DFT results

CoNiV4Se8 in P-1; AM05 (remark: doubtful: it includes the strain energy of another functional's geometry); energy of mixing from NiV2Se4 and CoV2Se4 in the C2/m structure: -0.355 meV/atom
Pt3Al in I4/mcm, Ni substituting for Al, 25% Ni; AM05+SOC; density of states within about 0.4 eV of the Fermi level: 0.923 states/eV per atom; net spin moment of the cell: 1.163 μB; largest spin moment on one atom: 0.645 μB; largest orbital moment on one atom, in size: 0.039 μB
In3AlGa2P6 in Cm; HSE06 hybrid DFT (remark: doubtful: it includes the strain energy of another functional's geometry); energy of mixing from InGaP2 and InAlP2 in the Cm structure: 0.154 meV/atom
Ir<sub>2</sub>PdSi<sub>2</sub>(1 0 0) slab in No. 127, t<sub>film</sub> = 17.5 Å; HSE06 hybrid DFT; density of states within about 0.2 eV of the Fermi level: 0.312 states/eV per atom
UCuGa in P63/mmc, (10-10) surface, 15.8 Å film; DFT (PBEsol); mean distance to the nearest neighbour: 2.641 Å; distance between the film's outermost nuclei: 14.55 Å; shortest distance between two atoms: 2.512 Å
chalcopyrite-ordered As<sub>2</sub>GaIn(1 1 0) slab, t<sub>film</sub> = 12.5 Å; HSE06 hybrid DFT; surface energy: 0.60 J/m2
Au<sub>2</sub>Nb in No. 191, Cd dopant on an Au site, sublattice concentration 1/18; DFT (PBEsol); substitution energy: 0.66 eV
Hf<sub>2</sub>Se<sub>7</sub>Te<sub>3</sub>Zr<sub>3</sub> in No. 8, isolated sheet, 1-layer; HSE06+D3(BJ); ionization potential: 5.29 eV
CuS<sub>4</sub>Se<sub>4</sub>Zr<sub>4</sub>(0 0 1) slab in No. 216, t<sub>film</sub> = 5.2 Å; r2SCAN meta-GGA; calculated band gap: 0.00 eV
orthorhombic TiNiSi in Pnma, neutral Si-on-Ni antisite, 24-atom cell, from the pure elements; DFT-LDA (remark: doubtful: it includes the strain energy of another functional's geometry); formation energy: 1.04 eV
MgO<sub>3</sub>V in No. 63, Sc dopant on a vanadium site, sublattice concentration 1/8; r2SCAN+rVV10 (remark: doubtful: the cell's symmetry or starting geometry may have kept it from a lower structure); substitution energy: -1.06 eV
ScTe<sub>3</sub> in No. 63; TASK; calculated band gap: 0.00 eV
Al<sub>5</sub>NiRh<sub>6</sub>(0 1 0) slab in No. 65, t<sub>film</sub> = 6.3 Å; HSE06 hybrid DFT; calculated band gap: 0.00 eV
Re3P4 in P-1; r2SCAN meta-GGA; density of states within about 0.4 eV of the Fermi level: 0.382 states/eV per atom
Ga<sub>5</sub>SnTi<sub>4</sub> in No. 83; DFT-LDA; calculated band gap: 0.00 eV
ZrTiTa2Si8 in Amm2, neutral Si-on-Ta antisite, 36-atom cell; r2SCAN meta-GGA; density of states within about 0.4 eV of the Fermi level: 0.349 states/eV per atom
Cu<sub>5</sub>Hf<sub>3</sub> in No. 123; BLYP; density of states within about 0.4 eV of the Fermi level: 0.580 states/eV per atom
Cs<sub>2</sub>I<sub>6</sub>Th, thin film exposing the (111) face, ~14 Å thick, indexed on the ordered crystal's axes; DFT (PBEsol); calculated band gap: 3.10 eV
Ga<sub>4</sub>S<sub>6</sub>SeTeTl<sub>4</sub> in No. 8; optB88-vdW (remark: doubtful: it includes the strain energy of another functional's geometry); formation energy: -0.44 eV/atom
CdGa<sub>2</sub>N<sub>2</sub>O<sub>4</sub>Zn<sub>3</sub> in No. 1; r2SCAN meta-GGA; formation energy: -1.24 eV/atom
AgPtY<sub>2</sub>(1 1 0) slab in No. 123, t<sub>film</sub> = 5.0 Å; r2SCAN meta-GGA; surface energy: 1.02 J/m2
trititanium aluminide (Ti<sub>3</sub>Al) in No. 139, (1 0 0) surface plane, t<sub>film</sub> = 7.9 Å; HSE12s; density of states within about 0.2 eV of the Fermi level: 0.868 states/eV per atom
Ba2Sr8Mg in P4/mmm; r2SCAN meta-GGA; lattice constant a: 6.074 Å; lattice constant c: 16.91 Å
Ga<sub>5</sub>PtRh<sub>4</sub> in No. 123; r2SCAN meta-GGA; lattice constant a: 2.926 Å; lattice constant c: 16.14 Å; density: 11.48 g/cm³; mean distance to the nearest neighbour: 2.611 Å; shortest distance between two atoms: 2.588 Å
BaNb<sub>2</sub>O<sub>6</sub>Ti<sub>2</sub> in No. 123, neutral O vacancy (3-fold site), vs. pure elements, 33 atoms/cell; r2SCAN meta-GGA; formation energy: 5.97 eV
YPd2Sn in Fm-3m, (110) surface, 7.1 Å film; r2SCAN+SOC; surface energy: 1.07 J/m2
In<sub>5</sub>MgNi<sub>6</sub>(1 0 0) slab in No. 12, t<sub>film</sub> = 6.5 Å; DFT (PBEsol); density of states within about 0.2 eV of the Fermi level: 0.589 states/eV per atom
Fe<sub>2</sub>Ge in No. 189, Al dopant on a Fe site (12-fold site), sublattice concentration 1/18; r2SCAN+rVV10 (remark: doubtful: it includes the strain energy of another functional's geometry); substitution energy: 0.79 eV
As<sub>4</sub>Ba<sub>2</sub>In<sub>2</sub>Sr in No. 12; r2SCAN meta-GGA; calculated band gap: 0.47 eV
monoclinic indium niobate, Ir dopant on a Nb site, sublattice concentration 1/4; optB88-vdW (remark: doubtful); calculated widest gap near the Fermi level: 1.357 eV
Au<sub>3</sub>Ca<sub>4</sub>Rh in No. 166, neutral Au vacancy (8-fold site), 32 atoms/cell; HISS; density of states within about 0.4 eV of the Fermi level: 0.367 states/eV per atom
iron monoboride (FeB) in No. 63; PBEsol+DMFT; largest lasting moment of a d shell in the paramagnet: 0.795 μB; largest instantaneous moment of a d shell: 1.837 μB; mass enhancement of the quasiparticles: 2.267